Formula & System & Theory & Remark & ¹⁷O QCC (C_Q) [MHz] \\
\hline
amorphous InGaZnO4 of low density (5.53 g/cm³) & O atom (bonded to 1 Ga and 2 Zn; 1.96 Å from the defect) at interstitial H (charge +1; as a hydroxyl; nearest metals Zn at 2.5 Å, Ga at 2.5 Å, Zn at 2.5 Å, Ga at 2.7 Å and Zn at 3.0 Å) & HSE06 on r2SCAN geometries & such values missed their lab check; a learned potential made the glass & -3.58 \\